Computed values

Compound, Symmetry, System, Functional, Remark, Result
Zr3W2Si3, P63/mcm, -, PBEsol, -, atomic volume 16.6 A^3/atom
ordered Cd₀.₂Zn₀.₈Te, #119, -, PBE+D4, doubtful: it includes the strain energy of another functional's geometry, ΔHf -0.38 eV/atom
Sc₄In₃N₇, #12, +1% axial strain in the [010] direction, PBE, -, mh* (harmonic average over directions) 0.473 m₀; elastic strain energy 0.832 meV per atom; tension-positive uniaxial stress 2.173 GPa
Sn₂Si₄C₃Ge₃, #156, -, LDA, -, density of states within about 0.4 eV of the Fermi energy 0.268 states/eV per atom